Crystal  Space group  System  Functional  Result
TaCrAlC (tantalum chromium aluminum carbide)  P-3m1  -  r²SCAN  lattice constant a 2.979 Å; lattice constant c 13.20 Å
MnP-type PdGe  Pnma  (010) surface, 5.3 Å film  GGA-PBE  surface energy 1.00 J/m2
TiSi (titanium silicide)  Cmmm  (010) slab, 8.2 Å thick layer  GGA-PBEsol  surface energy 1.41 J/m2
ZrHf3SSe7  Cm  -  PET-MAD-S 1.6+D3(BJ) (machine-learned potential)  volume 24.9 Å³/atom